{"compound": "pristine Cu(111) after an uptake of 1.5 I atoms nm⁻²", "system": "recoil ejection of CuI from the surface, outward-normal kick to the whole CuI group incl. shared ligands, 9 Cu-Cu and 2 I-Cu bonds to the surface, Cu 2.22 Å below the highest atom, 0.66 nm² cell, 0 K, single trajectory at 5.343 eV recoil", "method": "r²SCAN molecular dynamics", "vertical displacement of CuI at 248.76 fs [angstrom]": 3.53, "vertical displacement of CuI at 337.05 fs [angstrom]": 4.03}